Computed values

- PtAg₂Zn₅ (#139): r2SCAN interband contribution to ε2 at 3 eV 10, interband contribution to ε2 at 5 eV 5.2
- La₂Ni₄SnSb₃ (#115): r2SCAN interband contribution to ε2 at 3 eV 11, interband contribution to ε2 at 5 eV 9.1
- La₂Zn₃Ge₆ (#63): r2SCAN interband contribution to ε2 at 0.5 eV 21, interband contribution to ε2 at 0.75 eV 18, interband contribution to ε2 at 1 eV 21, interband contribution to ε2 at 1.25 eV 24, interband contribution to ε2 at 1.5 eV 28, interband contribution to ε2 at 2 eV 30
- Ca₆Mg₂O (#225): r2SCAN interband contribution to ε2 at 3 eV 2.6, interband contribution to ε2 at 5 eV 2.2